Calculated properties

According to HSE06 with spin-orbit coupling where it matters, over all directions, strontium zincate (space group Pnma, No. 62) has an effective mass of electrons of 0.35 m₀.
At the r2SCAN+rVV10, without spin-orbit coupling, over all directions level, NaGaSe2 (space group I-42d) shows an effective mass of electrons of 0.24 m₀.
According to r2SCAN, without spin-orbit coupling, over all directions, Li3Ga2N3 (space group P63mc) has an effective mass of electrons of 0.25 m₀.
According to r2SCAN, without spin-orbit coupling, over all directions, ZnBeO<sub>2</sub> (space group Pna2<sub>1</sub>, No. 33) has an effective mass of electrons of 0.40 m₀.